| formula | space group | system | functional | result |
|---|---|---|---|---|
| ScBiO3 | Cc | +1.5% biaxial strain in the (100) plane | r2SCAN | lowest zone-center optical phonon frequency (negative if imaginary) 51.24 1/cm; relative permittivity ε_r (electronic contribution, averaged over directions) 5.183; zero-frequency electronic refractive index (directional average) 2.277 |
| Mg₂CdRbCsO₄ | Cm, #8 | - | PBEsol | lowest zone-center optical phonon frequency (negative if imaginary) 29.07 1/cm; relative permittivity ε_r (electronic contribution, averaged over directions) 3.787; zero-frequency electronic refractive index (directional average) 1.946 |
| CdI2-type SiS₂ | - | +1% [112̄0] uniaxial strain | PBEsol+D3(BJ) | lowest zone-center optical phonon frequency (negative if imaginary) 249.9 1/cm |
| LiRhO2 | Fd-3m | - | PBEsol | lowest zone-center optical phonon frequency (negative if imaginary) 134.6 1/cm |